First-principles data

r²SCAN ΔSCF gives a Ga atom (with a share of the trapped electrons; neighbours O at 1.86, 1.98 and 2.09 Å; nearest metal Zn at 2.53 Å; 1.61 Å from the defect) at an O vacancy (charge 0; the missing O was bonded to 2 Ga and 1 Zn; nearest metals Zn at 1.4 Å, Ga at 1.6 Å, Ga at 2.6 Å, Ga at 3.2 Å and Zn at 3.5 Å) in amorphous InGaZnO4 cooled from the melt at 3 K/ps (remark: not checked against measurements; a learned potential made the glass) a Ga 2p core-level binding energy shift relative to the Ga average in the defect-free film of -0.46 eV.